Formula & Symmetry & Theory & Result \\
\hline
orthorhombic F3ISn2 & C222_1, #20 & r2SCAN meta-GGA & single-crystal elastic constant C44 9.7 GPa; single-crystal elastic constant C55 13.2 GPa; single-crystal elastic constant C66 9.5 GPa \\
tetragonal Ag4MgSc3 & P4/mmm, #123 & r2SCAN meta-GGA & real part of the relative permittivity at 633 nm -3.4; imaginary permittivity ε″ at 633 nm 9.8 \\
cubic GeTi3 & Pm-3m, #221 & r2SCAN meta-GGA & bare Drude plasma energy 3.61 eV; lowest plasmon frequency 17.52 eV; αs (opaque sample) 39 %; visible light transmission (VLT) through a 10 nm film 24 %; average interband ε₂ between 800 and 2500 nm 51 \\
monoclinic AgHgPS3 & Cc, #9 & r2SCAN meta-GGA & electron effective mass 0.55 m₀ \\
hexagonal Ga3Ni2Pt3 & P6_3/mcm, #193 & r2SCAN meta-GGA & spectral reflectance R(λ) at 450 nm 46 %; spectral reflectance R(λ) at 550 nm 50 %; spectral reflectance R(λ) at 633 nm 57 %; spectral reflectance R(λ) at 650 nm 57 % \\
tetragonal Cu4Ti3Zn & P4/mmm, #123 & r2SCAN meta-GGA & volume per atom 13.8 Å³ per atom \\
BiInO3 & Pnma & r2SCAN meta-GGA & electron effective mass 0.68 m₀ \\
tetragonal CuGa2PdY & I-4m2, #119 & r2SCAN meta-GGA & optical absorption per unit volume of a small spherical particle in water between 400 and 700 nm 33 μm²/μm³; optical absorption per unit volume of a small spherical particle in water between 700 and 1350 nm 3.4 μm²/μm³ \\